Simulation summary

## Mg2SiO4 [Cmc21], Al on Si's site
r2SCAN with HSE06 band edges results
remark: further charges may be stable
ZPL of the conduction-band-to-defect transition (initial charge state 0): 5.21 eV
reorganisation energy λ for electron capture by a centre of charge 0: 1.46 eV
mean phonon energy of the q → q − 1 electron-capture transition with q = 0: 70 meV
lower bound on the HR factor for electron capture at charge 0: 20.8
configuration-coordinate crossing-point barrier for electron capture by the 0 charge state: 2.40 eV
emission peak energy for radiative electron capture in charge state 0: 3.75 eV

## SrGe2P2 [P42mc], Si dopant on a P site (Si_P)
r2SCAN with HSE06 band edges results
ZPL of the conduction-band-to-defect transition (initial charge state 0): 0.77 eV
reorganisation energy λ for electron capture by a centre of charge 0: 0.23 eV
mean phonon energy of the q → q − 1 electron-capture transition with q = 0: 21 meV
lower bound on the HR factor for electron capture at charge 0: 11.1
configuration-coordinate crossing-point barrier for electron capture by the 0 charge state: 0.31 eV
emission peak energy for radiative electron capture in charge state 0: 0.54 eV